Calculated properties

NbN in P-6m2, additional atom of antimony, in a N site, the original N pushed off it; r2SCAN; Sb Bader charge: -0.64 e; atomic magnetic moment of antimony: 0 μB; V_rel: 33.2 Å^3; d_min(Sb-Nb): 2.46 Å; d_min(Sb-N): 2.95 Å
perovskite CaTiO3 with 1 Zn for Ti and 1 O vacancy in 8 formula units, lowest arrangement found, stress-free, space group P1, pseudocubic axes a ≤ b ≤ c; PBEsol (remark: the same calculation in PBEsol on the r2SCAN+rVV10 structure missed its lab check); ε∞,aa: 5.80; relative permittivity at optical frequencies for E ∥ b: 5.81; clamped-ion dielectric constant in the c direction: 5.66
Ti-doped 2H-WSe₂ (P63/mmc) with 4.17% of W sites substituted (6.7×10²⁰ cm⁻³), neutral dopants periodically arranged in the layered bulk, cell fixed to the undoped r2SCAN+rVV10 one, spin-orbit interaction omitted; TASK on r²SCAN+rVV10 geometries (remark: not checked against measurements; its carriers are neither clearly free nor bound); ΔE_CBM (doped minus undoped, host cores aligned): 0.053 eV; retained spectral weight at the conduction band minimum (CBM): 96 %; titanium character of the conduction band edge: 0.7 %; conduction-band-edge spin splitting ΔEc (minority − majority): 0.032 eV
alpha-Al2O3 in R-3c, Si on Al's site, net spin 1 μB at charge 0 and 0 μB at charge -1, in a metastable form at charge -1; HISS (remark: one charge is never the lowest (negative U); such barriers missed their lab check, and real ones can be far lower); classical barrier to electron trapping by the defect in charge state 0, from configuration-coordinate curves: 0.00 eV; Eb (Marcus), electron capture, q = 0: 0.01 eV